Calculated properties

Crystal	Symmetry	System	Functional	Change in volume [%]
LaNbSe₄	#115	at 4.5 GPa	PBEsol	-5.339
GeO₅W	#107	at 4.5 GPa	PBEsol	-3.124